transition-state theory on r²SCAN+rVV10 (no better than guessing on published processes) predicts that the initial uptake of tricarbonyl(2,3-dimethylbutadiene)ruthenium after the inhibitor 3-hexyne (100 Pa; a full layer wherever it stays) on bare TiN(100) compared with a-Si₃N₄ terminated by 4.3 NH₂ and 4.3 NH groups per nm² (10 Pa precursor partial pressure) (remark: this method missed its lab check on sticking probabilities; first steps on ideal surfaces, not a film's selectivity; one patch of a glass that a learned potential made; the limits are for a further step that takes 1 s or no time; the slab has a lower form; this approach missed its lab check on selectivity; uptake on TiN(100) is rough) has a lower limit of log10 of the uptake rate on TiN(100) over that on Si3N4 (150 °C) of -11.0, a lower limit of log10 of the uptake rate on TiN(100) over that on Si3N4 (250 °C) of -12.0, a lower limit of log10 of the uptake rate on TiN(100) over that on Si3N4 (350 °C) of -12.6, a upper limit of log10 of the uptake rate on TiN(100) over that on Si3N4 (150 °C) of -7.6, a upper limit of log10 of the uptake rate on TiN(100) over that on Si3N4 (250 °C) of -6.6 and a upper limit of log10 of the uptake rate on TiN(100) over that on Si3N4 (350 °C) of -5.9.